HSE run on bismuth tungstate (Bi2WO6) in P212121 finished: magnetic moment = 0.00 μB/atom
r²SCAN+rVV10 run on NiNa2TeO6 in R-3 finished: magnetic moment = 0.00 μB/atom
r²SCAN+U run on Mg8Mo16O31N in P1 finished: magnetic moment = 0.02 μB/atom
r²SCAN+U run on Ti3Sn8TaO16 in C222 finished: magnetic moment = 0.00 μB/atom
r²SCAN run on Zr6RuO in P-1 finished: magnetic moment = 0.00 μB/atom
r²SCAN run on Nb15O37 in C2 finished: magnetic moment = 0.00 μB/atom
r²SCAN run on Ca6HfO8 in Fm-3m finished: magnetic moment = 0.00 μB/atom
r²SCAN run on Al2CdAg3 in P-6m2 finished: magnetic moment = 0.00 μB/atom